First-principles data

1. monoclinic Hf₂TiN₃ in No. 15: rVV10 density of states N(E) averaged over approximately EF ± 0.4 eV 0.382 states/eV per atom